Simulation summary

When TaCo4B2 (No. 65) is calculated with DFT-r2SCAN, the mean Bader charge (Ta) is 1.68 e, the mean Bader charge (Co) is -0.03 e and the mean Bader charge (B) is -0.77 e.
We ran DFT-r2SCAN on CaY2Co (No. 123) and found that its mean Bader charge (Ca) is 1.00 e, its mean Bader charge (Y) is 0.66 e and its mean Bader charge (Co) is -2.20 e.
When Sr2Pd3PtSi4 (No. 115) is calculated with DFT-r2SCAN, the mean Bader charge (Sr) is 1.39 e, the mean Bader charge (Pd) is -0.96 e, the mean Bader charge (Pt) is -1.34 e and the mean Bader charge (Si) is 0.36 e.
When Y2CrPt3Ge4 (P-4m2) is calculated with DFT-r2SCAN, the mean Bader charge (Y) is 1.81 e, the mean Bader charge (Cr) is 0.72 e, the mean Bader charge (Pt) is -1.41 e and the mean Bader charge (Ge) is -0.03 e.
When Ba2RhCuGa6 (No. 166) is calculated with DFT-r2SCAN, the mean Bader charge (Ba) is 1.21 e, the mean Bader charge (Rh) is -0.99 e, the mean Bader charge (Cu) is -0.46 e and the mean Bader charge (Ga) is -0.16 e.
When ScNbO4 (Pnc2) is calculated with DFT-r2SCAN, the mean Bader charge (Sc) is 2.15 e, the mean Bader charge (Nb) is 2.87 e and the mean Bader charge (O) is -1.26 e.
We ran DFT-r2SCAN on Cu2Au4GaSb (No. 166) and found that its mean Bader charge (Cu) is 0.37 e, its mean Bader charge (Au) is -0.50 e, its mean Bader charge (Ga) is 0.75 e and its mean Bader charge (Sb) is 0.52 e.
We ran r2SCAN+U on FeCl2F (No. 52) and found that its mean Bader charge (Fe) is 1.84 e, its mean Bader charge (Cl) is -0.55 e and its mean Bader charge (F) is -0.74 e.
When Ti11O14 (No. 2) is calculated with r2SCAN+U, the mean Bader charge (Ti) is 1.81 e and the mean Bader charge (O) is -1.42 e.
We ran r2SCAN+rVV10 on CuSnSbSe3 (No. 11) and found that its mean Bader charge (Cu) is 0.33 e, its mean Bader charge (Sn) is 0.94 e, its mean Bader charge (Sb) is 1.01 e and its mean Bader charge (Se) is -0.76 e.
We ran DFT-r2SCAN on Ir4PdB4 (No. 2) and found that its mean Bader charge (Ir) is -0.35 e, its mean Bader charge (Pd) is 0.10 e and its mean Bader charge (B) is 0.32 e.
When C2H5LiO2 (No. 61) is calculated with r2SCAN+rVV10, the mean Bader charge (Li) is 0.89 e, the mean Bader charge (H) is 0.12 e, the mean Bader charge (C) is 0.54 e and the mean Bader charge (O) is -1.29 e.
We ran DFT-r2SCAN on ordered NiRh2Ga0.5Al0.5 (No. 123) and found that its mean Bader charge (Ni) is 0.27 e, its mean Bader charge (Rh) is -0.80 e, its mean Bader charge (Ga) is 0.61 e and its mean Bader charge (Al) is 2.02 e.
When Sr2AuGa7 (No. 99) is calculated with DFT-r2SCAN, the mean Bader charge (Sr) is 1.39 e, the mean Bader charge (Au) is -1.23 e and the mean Bader charge (Ga) is -0.22 e.
When VPd6Au (P4/mmm) is calculated with DFT-r2SCAN, the mean Bader charge (V) is 1.33 e, the mean Bader charge (Pd) is -0.19 e and the mean Bader charge (Au) is -0.21 e.
We ran r2SCAN+rVV10 on BaYAgTe2Se (No. 12) and found that its mean Bader charge (Ag) is 0.00 e, its mean Bader charge (Ba) is 1.43 e, its mean Bader charge (Y) is 1.90 e, its mean Bader charge (Te) is -1.03 e and its mean Bader charge (Se) is -1.27 e.